First-principles data

LiF₂H in #166 by DFT-PBE => lattice parameter along the a axis 3.044 Å, unit-cell edge length c 13.26 Å, crystal density 2.151 g/cm³, mean nearest-neighbour distance 1.374 Å [experimental value: a = 3.003, c = 13.186 Å (CsCl2I type), density = 2.22 g/cm³]
NiAs-type MgTe in P63/mmc by GW (G₀W₀@PBE) => computed E_gap 1.45 eV [experimental value: MgTe (phase not stated): band gap = 3.49 eV]
TlGaSSe in #187 by DFT (LDA) => average volume per atom 24.7 Å³ per atom
Al₂CS in #156 by PBEsol+D3 => hole effective mass (harmonic mean over directions) 0.522 m_e
Li₆NBr₃ in #225, pressure: 4 GPa by DFT-PBEsol (remark: without LO-TO splitting) => highest-frequency Γ mode without LO–TO splitting 722 cm^-1
molybdenum boride (MoB₂) in #194 by DFT (LDA) => computed E_gap 0.00 eV [experimental value: MoB2 (hexagonal, P6/mmm): band gap = 0 eV (metallic, no gap)]
SnO, sheet by WC => hole effective mass (harmonic mean over directions) 0.921 m_e
Ga₄TeSe₂S in #156 by PBE+D3(BJ) => lattice parameter along the a axis 3.815 Å, unit-cell edge length c 15.91 Å, crystal density 4.938 g/cm³, mean nearest-neighbour distance 2.466 Å
LaTaP₂Cl₂ in #166, pressure: 2 GPa by DFT-r2SCAN => average volume per atom 22.6 Å³ per atom
CdGeN₂ in #156, (0001) biaxial strain, ε = +2% by DFT (LDA) => mean density of states in a window of roughly ±0.2 eV centred on EF 0.135 states/eV per atom, strain-induced change in total energy 7.322 meV/atom, average in-plane stress (tensile positive) 4.337 GPa
Mo-Ag-Cu compound Mo₂Ag₂Cu in #107 by SevenNet-l3i5 (machine-learned potential) (remark: without LO-TO splitting) => highest-frequency Γ mode without LO–TO splitting 267 cm^-1
BaLiAgGeSe₄ in #82, under uniaxial strain of +2% in the [001] direction by HSE06@PBE => computed E_gap 1.54 eV
half-Heusler TiNiGe in F-43m by SevenNet-0+D3(BJ) (machine-learned potential) => lowest Γ-point phonon frequency excluding acoustic modes (imaginary reported as negative) 199.8 cm^-1
magnesium zinc sulfide (Mg₃ZnS₄) in #12, (010) biaxial strain, ε = -1.2% by LAK => electron effective mass m* 0.36 m_e
TaTi2NbSi8 in Amm2 by PET-OMAD-S (machine-learned potential) => average volume per atom 14.2 Å³ per atom
Mn2PdCdSb2 in R3m by PET-OMat-S (machine-learned potential) (remark: not the ground state) => enthalpy of formation 0.07 eV per atom